Calculated properties

Crystal, Space group, Method, Resistivity times mean free path along worst axis [×10⁻¹⁶ Ω m²]
monoclinic Hf₂Co₂Ni₅, C2/m, DFT (r2SCAN), 22.5
orthorhombic AuSc₇S₅, Cmcm, DFT (r2SCAN), 35.8
trigonal HfTi₃In₂C₂, P3m1, DFT (r2SCAN), 84.7
orthorhombic CaScGa₃, Cmcm, DFT (r2SCAN), 45.5
orthorhombic Mg₅PdAg₂, Pbam, DFT (r2SCAN), 11.6
orthorhombic Pd₅Bi₆, Immm, DFT (r2SCAN), 15.8
tetragonal Sc₂ZrAs₂, P4/mbm, DFT (r2SCAN), 33.3
Sr2IrPdAl4, Amm2, DFT (r2SCAN), 27.5